## Sc2Cu2S2TeSe (space group Cm)
N12 results
formation energy: -1.0 eV per atom

## BCo₂GeY (space group I4mm)
DFT (LDA) results
volume: 13 Å³ per atom

## AgCuGeS₃SeSr (space group P1)
PET-OMAD-S (machine-learned potential) results
remark: without LO-TO splitting
highest zone-center phonon frequency: 377 cm⁻¹

## full-Heusler Co₂FeGa
DFT (LDA) results
net magnetic moment: 1.2 μB per atom
experiment: saturation moment per atom = 1.3 μB (low temperature compared to Tc, SQUID magnetometry)

## GePtTi (space group P6₃/mmc)
DFT (LDA) results
volume: 15 Å³ per atom

## TiMoNbIr (space group F-43m), on the lattice of TiTaNbIr
r2SCAN+SOC results
density of states within about 0.2 eV of the Fermi level: 0.554 states/eV per atom
mean Fermi velocity: 2.547 10⁵ m/s

## wurtzite gallium phosphide
DFT-r2SCAN results
highest zone-centre vibration of the computed cell: 386.2 cm⁻¹

## Au₂GaY₃ (space group P4/mmm)
DFT-PBEsol results
lattice constant a: 3.535 Å
lattice constant c: 10.69 Å
density: 9.077 g/cm³
mean distance to the nearest neighbour: 3.057 Å

## AsCdSbSr₂ (space group Cmc2₁), +1.5% biaxial strain in the (010) plane, other dimensions held
SCAN results
theoretical smallest direct gap: 0.575 eV

## Au₈HfScZn₂ (space group P-1), at 1.5 GPa
DFT-r2SCAN results
theoretical band gap: 0.0 eV

## Fe₂LaO₆Sr (space group Fm-3m)
SevenNet-l3i5 (machine-learned potential) results
shear modulus (Hill average): 56.93 GPa
Young's modulus (Hill average): 144.8 GPa
highest zone-centre vibration of the computed cell: 512.9 cm⁻¹
Poisson's ratio (Hill average): 0.272
longitudinal speed of sound in a polycrystal: 5.510 km/s
transverse speed of sound in a polycrystal: 3.085 km/s

## Ca₂O₈Ti₃ (space group C2/m), at 15 GPa
DFT-r2SCAN results
theoretical band gap: 3.3 eV